Q: What does DFT (r2SCAN) give for the (120) surface of Li2Te2O5 (Pbcn)?
A: The surface energy is 0.22 J/m2.

Task: estimate the DFT (r2SCAN) result for the (001) surface of KBa15Sr7GdAs16 (P1).
Answer: surface energy 0.43 J/m2

Q: What does hybrid DFT (HSE06) give for MgGe(SO4)3 (R3c)?
A: The calculated band gap is 4.85 eV.

Q: What does r2SCAN+rVV10 give for Mg4Rh7Sb6 (#229)?
A: The energy of formation is -0.58 eV/atom.

Q: What does r2SCAN+rVV10 give for YInS2 (#194)?
A: The bulk modulus is 48 GPa.

Task: estimate the r2SCAN+rVV10 result for CaCuF4 (I4/mcm).
Answer: mean surface energy of the equilibrium shape 0.80 J/m², share of the equilibrium shape on its main form of face 43 %, flatness of the equilibrium shape 1, elongation of the equilibrium shape 1.06, sphericity of the equilibrium shape 0.94 and formation energy of a 5 nm particle -3.015 eV per atom

Task: estimate the HSE06 (on a learned potential's structures, which DFT didn't relax again where its forces were small, with any size correction from that potential's own relaxations, and in HSE06's lattice) result for Y4Hf3N8 (P4132) (ion: Cu, by: interstitial, directions: 1).
Answer: migration barrier for interstitial Cu along the easiest path, by HSE06 3.83 eV

Q: What does DFT (r2SCAN) give for Mg5Zn3Ta4O18 (#143)?
A: The volume is 10.8 Å³/atom.

Task: estimate the DFT (r2SCAN) result for Nb6ZnC3Sb2 (#63).
Answer: shear modulus 88 GPa and Young's modulus 227 GPa

Task: estimate the DFT (r2SCAN) result for ZrZn3 (#194).
Answer: bulk modulus 112 GPa

Q: What does DFT (r2SCAN) give for a (11-1) slab of PbZrO4 (#13)?
A: The surface energy is 1.06 J/m2.

Task: estimate the r2SCAN+rVV10 result for CaP2O6N2H6 (#147).
Answer: volume 9.5 Å³/atom

Q: What does r2SCAN+rVV10 give for a (100) slab of matlockite-type PbIF (atoms: as cut, against: water)?
A: The semilocal ionisation energy is 5.64 eV and the semilocal electron affinity is 3.50 eV.

Task: estimate the DFT (r2SCAN) result for a (001) slab of Zr3As (#129).
Answer: work function 4.70 eV

Task: estimate the r2SCAN+rVV10 result for AgS2 (#14).
Answer: volume 20.6 Å³/atom

Task: estimate the hybrid DFT (HSE06) result for Mg2P2Se6 (#12).
Answer: calculated least direct gap 3.03 eV, calculated band gap with spin-orbit coupling 3.02 eV, density 3.61 g/cm³ and energy above competing phases -94 meV/atom

Q: What does r2SCAN+U give for a neutral oxygen vacancy in SrLaNiTaO6 (#7) (at the O-rich extreme)?
A: The defect formation energy is 6.27 eV.

Q: What does HSE06+D3 give for AuBr (#154)?
A: The energy of formation is 0.03 eV/atom.
In experiments on AuBr (phase not stated), the formation enthalpy is -3.4 kcal/mol (298 K).

Task: estimate the DFT (r2SCAN) result for CsTi6O6N3 (#162).
Answer: bulk modulus 87 GPa

Q: What does RPA, on RPBE's structures give for a (11-20) slab of Ni2In3 (#164) (sites: 1)?
A: The adsorption energy of H in the RPA is -0.29 eV.

Q: What does r2SCAN+rVV10 give for Bi4GeTe7 (P-3m1)?
A: The volume is 33.5 Å³/atom.

Task: estimate the r2SCAN+rVV10 result for Nd5Zn4I (P4/mmm).
Answer: shear modulus 25 GPa and Young's modulus 64 GPa

Q: What does HSEsol give for Na5AgGe2Se7 (#15)?
A: The net moment is 0.00 μB/atom.

Task: estimate the DFT (r2SCAN) result for the (311) surface of Mg8Zn3GaSe12 (Cm).
Answer: surface energy 0.46 J/m2